Simulation summary

Task: estimate the r2SCAN+rVV10 on rescaled PBEsol geometries result for the step along [010] on the (100) surface of Pt (Fm-3m) (unreconstructed, one layer high, from the vicinal (701) surface with terraces 13.7 Å wide) (remark: rough, as it depends on the slab's thickness; such dipoles came out smaller than the few measured ones).
Answer: step dipole moment per repeat unit (positive when it reduces the work function) 0.201 D